DFT results

| Formula | Case | Method | Remark | q_B(reacting Cu, TS) from Bader charge analysis [e] | q_B(reacting Hf, TS) from Bader charge analysis [e] | q_B(reacting Cl, TS) from Bader charge analysis [e] |
|---|---|---|---|---|---|---|
| bare Cu(111) | reaction HfCl4 → HfCl3* + Cl* at a full inhibitor layer of 2,2,6,6-tetramethyl-3,5-heptanedione (enol) (bound by Hthd → C11H19O2* + ½ H2; 1.3 per nm²), 1.48 nm² cell | r2SCAN+rVV10 | an unconfirmed saddle; includes a rearrangement of the surface; the inhibitors move aside, over an unknown barrier | 0.11 | 2.41 | -0.62 |